{"compound": "Ta₃Ge₅Si", "space_group": "C2", "system": "neutral Ta vacancy (next to 9 Ge and 1 Si), relative to the pure elements, supercell of 27 atoms", "method": "PET-OMat-S (machine-learned potential)", "defect formation energy [eV]": 2.4}
{"compound": "iridium oxide IrO₂", "system": "(100)-cut slab, thickness of about 11 Å, with substitution of the outermost O by S", "method": "PBEsol", "work function [eV]": 5.4}